* TiSi₂C₃ (P3m1, trigonal): WC (remark: doubtful) hole mass (harmonic mean over directions) 0.742 m_e
* Na4CaSb2 (R-3m): r2SCAN+rVV10 hole mass (harmonic mean over directions) 0.509 m_e
* Hf₂SrBa₂O₇ (I4/mmm, tetragonal): rev-vdW-DF2 (remark: doubtful) hole mass (harmonic mean over directions) 1.527 m_e
* CaZn2S2Te (P3m1): r2SCAN meta-GGA hole mass (harmonic mean over directions) 0.334 m_e
* Sc7InO12 (Pm): vdW-DF2 (remark: doubtful) hole mass (harmonic mean over directions) 1.194 m_e
* NiC₂N₂SeS (Cm, monoclinic): LDA+U hole mass (harmonic mean over directions) 0.682 m_e, largest spin moment on one atom 1.526 μB, energy of mixing from NiC2N2S2 and NiC2N2Se2 in the C2/m structure 2.698 meV/atom
* NaCl₂F (P4/mmm, tetragonal): GGA-PBEsol hole mass (harmonic mean over directions) 1.625 m_e
* SnTlYI₆ (P312, trigonal): BLYP (remark: doubtful) hole mass (harmonic mean over directions) 2.369 m_e